DFT results

- SiH3F(ads) → SiH2F(ads) + H(ads) on Si-terminated tetragonal WSi2(112): rev-vdW-DF2 (remark: not checked against measurements) reaction energy with each species adsorbed separately -1.11 eV